{"formula": "Ta at the (11-21)[1-100] symmetric tilt grain boundary in hcp Ru", "case": "substituting for Ru 1.9 Å from the boundary plane, one solute atom per 0.84 nm²", "xc": "r2SCAN", "remark": "this method missed its lab check", "segregation energy from a substitutional site in bulk Ru (negative if bound) [eV]": -0.20}